First-principles data

According to HSE06 with spin–orbit coupling, Hf2RuPdSb2 (space group No. 122) has a thermopower of the undoped material at 600 K assuming DOS-proportional scattering of -42 μV K⁻¹ and a thermopower of the undoped material at 900 K assuming DOS-proportional scattering of -57 μV K⁻¹. According to r2SCAN+rVV10 and r2SCAN, RbNdSe2 (space group No. 166) has a ν of the strongest IR band of 121 cm⁻¹, an integrated intensity of the strongest infrared absorption band of 677 km/mol, a ΣI_IR of 823 km/mol and a maximum polar-mode LO frequency ω_LO of 199 cm⁻¹. At the PBEsol+U level, SnTa3(PO4)6 (space group No. 146) (remark: signs depend on the cell's orientation) shows a piezoelectric strain tensor component d11 of 0.8 pC/N, a piezoelectric strain tensor component d14 of 1.8 pC/N, a piezoelectric strain tensor component d15 of -14.4 pC/N, a piezoelectric strain tensor component d22 of 0.5 pC/N, a piezoelectric strain tensor component d31 of 0.7 pC/N and a piezoelectric strain tensor component d33 of -0.6 pC/N. According to DFT (r2SCAN), Ca2VO3(AsO4) (space group No. 8) (remark: signs depend on the cell's orientation) has an electro-optic coefficient r11 of -4.10 pm/V, an electro-optic coefficient r13 of 1.72 pm/V, an electro-optic coefficient r51 of 1.19 pm/V, an electro-optic coefficient r62 of 0.66 pm/V, an electro-optic coefficient r42 of 0.52 pm/V and an electro-optic coefficient r23 of 0.43 pm/V. According to DFT (r2SCAN), CaZrO3 (calcium zirconate) (space group No. 161) has a largest component of the Pockels tensor of 9.58 pm/V, a max. electro-optic FOM (n³r) of 77.5 pm/V and a maximum electro-optic figure of merit n³r/ε (ε along the field) of 3.44 pm/V. According to r2SCAN+U and PBEsol+U, Ca2CoZrO6 (space group P21/c) has a ν of the strongest IR band of 549 cm⁻¹, an integrated intensity of the strongest infrared absorption band of 2023 km/mol, a ΣI_IR of 13648 km/mol and a maximum polar-mode LO frequency ω_LO of 703 cm⁻¹. According to r2SCAN and HSE06, Y2CuB4O10 (space group P21/c) has a maximum polar-mode LO frequency ω_LO of 1295 cm⁻¹. According to DFT (r2SCAN), SrRh2Ge2 (space group No. 139) has an energy of the highest-frequency phonon mode of 32 meV.